First-principles data

formula & symmetry & system & theory & remark & lowest zone-centre optic mode frequency (negative when imaginary) [cm-1] \\
\hline
tungsten disulfide (WS$_{2}$) & - & sheet, uniaxially strained in-plane by +2%, normal to a shortest lattice vector & DFT (PBEsol) & - & 290.9 \\
ordered Mg$_{0.5}$Hg$_{0.5}$Se & P3m1 & -1.5% uniaxial strain parallel to [1-100] & SevenNet-l3i5 (machine-learned potential) & - & 38.22 \\
NiZr$_{2}$ & I4/mcm & 2 GPa & DFT (PBEsol) & - & 128.2 \\
LaYAl2O6 & P3m1 & - & MACE-MPA-0 (machine-learned potential) & - & -120.7 \\
TiZr2NbSi8 & Pmm2 & - & MACE-MPA-0 (machine-learned potential) & - & 78.67 \\
molybdenum disulphide (MoS$_{2}$) & - & sheet & DFT (PBE) & - & 276.5 \\
AsB$_{6}$P$_{5}$ & Cm & - & PET-OMAD-S (machine-learned potential) & - & 153.8 \\
ordered Ta$_{0.5}$Nb$_{0.5}$P & Pc & biaxially strained by +2% in the (001) plane, cell otherwise fixed & DFT (PBEsol) & - & 129.4 \\
germanium selenide (GeSe) & - & sheet, biaxially strained in plane by +3% & PET-OMat-S (machine-learned potential) & - & 69.51 \\
Cs$_{2}$Mn$_{3}$N$_{2}$Se & P6/mmm & - & MACE-MPA-0 (machine-learned potential) & not the ground state & -198.6 \\
InGaSSe & P-6m2 & +1.5% biaxial strain in the (0001) plane & PBE+D3(BJ) & - & 20.84 \\
NiMo & P4/mmm & - & DFT (PBEsol) & - & 184.8 \\
Bi2FeAlO6 & R3 & - & MACE-MPA-0 (machine-learned potential) & not the ground state & 77.12 \\
InBi & P4/nmm & +1.2% uniaxial strain along [001] & PBE+D3(BJ) & - & 51.09 \\
MgCuO₂ & P6̄m2, hexagonal & - & AM05 & - & 219.6 \\
CdSSeSn & - & sheet, biaxially strained in plane by -1.6% & PET-OMat-S (machine-learned potential) & - & 63.02 \\
rutile (titanium dioxide) & - & biaxially strained by +1% in the (001) plane, cell otherwise fixed & MACE-MPA-0 (machine-learned potential) & - & -140.9 \\
trigonal tellurium & P3$_{2}$21 & - & r²SCAN+rVV10 & - & 87.89 \\
B2 AlRu & Pm-3m & -3% uniaxial strain along [111], other dimensions held & DFT (PBEsol) & - & 326.7 \\
AlAuNi & I-4m2 & - & MACE-MPA-0 (machine-learned potential) & - & 144.2 \\
ordered Sc$_{0.25}$In$_{0.75}$N & Pm-3m & -1.2% uniaxial strain parallel to [111] & DFT (PBE) & - & 115.5 \\
lithium tetrabromopalladate(II) (Li$_{2}$PdBr$_{4}$) & P4/mmm & - & PET-OMAD-S (machine-learned potential) & - & -118.5 \\
InGaSb2 & P3m1 & +4.5% shear strain between [11-20] and [1-100] & DFT (LDA) & - & 29.76 \\
MoNbRu$_{2}$ & P4/mmm & under biaxial strain of +1.5% in the (100) plane & PET-OMAD-S (machine-learned potential) & - & 86.26 \\